compound  method  result
Pt3Ga contact on c-BN (001)  DFT (r2SCAN)  interface energy 3.97 J/m²
C2/c Y2SiO5(11-1) on P42/mmc PtS(112)  r²SCAN+rVV10 with HSE06 band edges  valence offset (film less substrate) -2.39 eV; conduction offset (film less substrate) 2.60 eV